Simulation summary

the reaction cyclo[CH(SiI)CHCHCHCH]* → (Cp)* + SiI* on Si/Ti-terminated C54-TiSi2(131) (axes a < b < c); rev-vdW-DF2; d_TS(Si-C), breaking bond: 2.62 Å; magnitude of the TS imaginary frequency with the slab atoms held fixed: 202 cm^-1; net Bader charge of the adsorbate at the transition state: -1.34 e; ZPE difference between transition state and initial state: -0.06 eV